Simulation summary

1. L12 ZrRh3: PBEsol minimum optical phonon frequency ω_min at the Γ point (imaginary modes negative) 158.0 1/cm
2. intermetallic SrMgAgBi in F-43m: PBEsol isotropic aggregate VP 2.767 km/s, transverse sound velocity vt of the polycrystalline aggregate 1.056 km/s, Debye temperature derived from elastic moduli 119.8 K